Calculated properties

Compound  Space group  Case  Method  Remark  Result
RhCu4Al5  P4/m, tetragonal  -  r2SCAN+rVV10  -  N(E) within ~0.2 eV of EF 0.228 states/eV per atom
lutetium orthovanadate  -  thin film exposing the (001) face, about 8 Å thick (on the ordered crystal's own axes), with S for the outermost O  HLE16  -  calculated energy gap 0.64 eV
ordered Mg0.4Zn0.6S0.8Se0.2  I-4m2, tetragonal  -  GGA-PBEsol  -  average volume per atom 21.1 A^3/atom
U2Pt2In  P4/mbm, tetragonal  (100) face, 7.7 Å film  PBEsol+D3(BJ)-ATM  not the ground state  magnetic moment 0.94 Bohr magnetons per atom
Ca9In4N  P-1  -  HISS  -  N(E) within ~0.4 eV of EF 0.523 states/eV per atom
Ca6VO8  I4/mmm  -  r²SCAN  doubtful: the average over energy may be far from the value at the Fermi level itself, and can even change the other way  N(E) within ~0.4 eV of EF 0.270 states/eV per atom
InGa3TeSe2S  Pm  -  r2SCAN+D3(BJ)  -  ρ_calc 4.961 g/cm^3; mean nearest-neighbor separation 2.470 Å; lattice parameter a 6.641 Å; lattice parameter b 3.846 Å; length of lattice vector c 8.722 Å; β (conventional cell) 105.4 °
BeZn4Se3Te2  Imm2, orthorhombic  (100) face, 6.1 Å film  HSE  -  surface energy σ 0.34 J/m^2